Computed values

When pyrite-type PdSb2 is calculated with r2SCAN, the real part of the dielectric constant at a wavelength of 633 nm is -0.10 and the imaginary part of the dielectric function at 633 nm is 39.
When ScNiPt2 (P4/mmm) is calculated with r2SCAN, the real part of the dielectric constant at a wavelength of 633 nm is 10 and the imaginary part of the dielectric function at 633 nm is 33.
When Ca3Mg2Al (Cmmm) is calculated with r2SCAN, the real part of the dielectric constant at a wavelength of 633 nm is -6.0 and the imaginary part of the dielectric function at 633 nm is 12.
When PtAgAu (C2/m) is calculated with r2SCAN, the real part of the dielectric constant at a wavelength of 633 nm is -7.4 and the imaginary part of the dielectric function at 633 nm is 24.
When CoAl5 (Pmma) is calculated with r2SCAN, the real part of the dielectric constant at a wavelength of 633 nm is -0.73 and the imaginary part of the dielectric function at 633 nm is 32.
We ran r2SCAN on Y2IrCu3Ga4 (P-4m2) and found that its real part of the dielectric constant at a wavelength of 633 nm is -8.2 and its imaginary part of the dielectric function at 633 nm is 13.
We ran r2SCAN on CeCo2As2 (I4/mmm) and found that its real part of the dielectric constant at a wavelength of 633 nm is 0.88 and its imaginary part of the dielectric function at 633 nm is 18.
We ran r2SCAN on Ce2Ni2In (P4/mbm) and found that its real part of the dielectric constant at a wavelength of 633 nm is 0.64 and its imaginary part of the dielectric function at 633 nm is 21.
We ran r2SCAN on YZn2In (Pmma) and found that its real part of the dielectric constant at a wavelength of 633 nm is -2.8 and its imaginary part of the dielectric function at 633 nm is 27.
We ran r2SCAN on ZrTa3C4 (I4/mmm) and found that its real part of the dielectric constant at a wavelength of 633 nm is -5.6 and its imaginary part of the dielectric function at 633 nm is 6.5.
When Mg2ZnGa2 (Amm2) is calculated with r2SCAN, the real part of the dielectric constant at a wavelength of 633 nm is -22 and the imaginary part of the dielectric function at 633 nm is 32.
We ran r2SCAN on Zr2Pd4Pt (C2/m) and found that its real part of the dielectric constant at a wavelength of 633 nm is 7.8 and its imaginary part of the dielectric function at 633 nm is 18.